DFT results

1. tetragonal In₃Rh₄Mg (space group I4/mmm): DFT (r2SCAN) shear modulus 81.1 GPa, Young's modulus 209 GPa, Poisson ratio 0.29, density 10.1 g/cm³, hydrostatic bulk modulus 162 GPa, universal anisotropy index 0.16